Simulation summary

Ti_Al-Zr_Al in aluminum nitride (AlN) (charge 0, spin 1, about Cs symmetry) was studied in HSE06 (remark: the ground state is unsure), where its total aluminum spin population equals 0.19 electrons, its total nitrogen spin population equals 0.32 electrons, its total titanium spin population equals 1.10 electrons and its total zirconium spin population equals 0.40 electrons.

Within PBEsol on HSE06 geometries, Ca_Al-Si_Al in alpha-Al2O3 in R-3c, No. 167 (charge +1, spin 1/2, about C1 symmetry) is found to have a total aluminum spin population of -0.01 electrons, a total calcium spin population of 0.02 electrons, a total oxygen spin population of 0.99 electrons and a total silicon spin population of 0.00 electrons.

Within r²SCAN on HSE06 geometries, Al_Hf-Ta_Hf in hafnium oxide (HfO2) in Pca2_1, No. 29 (charge +1, spin 1/2, about C1 symmetry) (remark: the electron may be partly the host's own) is found to have a total aluminum spin population of -0.01 electrons, a total hafnium spin population of -0.02 electrons, a total oxygen spin population of 1.03 electrons and a total tantalum spin population of 0.00 electrons.

Al_Hf-W_Hf in ordered Hf0.5Zr0.5O2 in Pc, No. 7 (polar orthorhombic phase, Hf and Zr in alternate (001) planes, charge 0, spin 1/2, about C1 symmetry) was studied in r²SCAN on HSE06 geometries, where its total aluminum spin population equals 0.00 electrons, its total hafnium spin population equals 0.01 electrons, its total oxygen spin population equals 0.21 electrons, its total tungsten spin population equals 0.73 electrons and its total zirconium spin population equals 0.04 electrons.

An Al_Si center in zircon-type ZrSiO4 (charge 0, spin 1/2, about Cs symmetry) was studied in PBEsol on HSE06 geometries (remark: a lower, rearranged state exists), where its total aluminum spin population equals -0.01 electrons, its total oxygen spin population equals 1.04 electrons, its total silicon spin population equals -0.01 electrons and its total zirconium spin population equals -0.03 electrons.

Al_Y-Al_Y in cubic Y2O3 (charge +1, spin 1/2, on the Y site with 6 O at a mean 2.28 Å and the Y site with 6 O at a mean 2.28 Å, about C1 symmetry) was studied in DD-PBE0 on HSE06 geometries (remark: a lower, rearranged state exists), where its total aluminum spin population equals -0.01 electrons, its total oxygen spin population equals 1.03 electrons and its total yttrium spin population equals -0.01 electrons.